First-principles data

Ga4Al4As7Sb (space group Cm), Ge substituting for Al (site 4 of 4), 1 in 8; TM (remark: doubtful); net magnetic moment of the simulation cell (spin only) 0.078 Bohr magnetons; maximum spin magnetic moment on a single atom 0.011 Bohr magnetons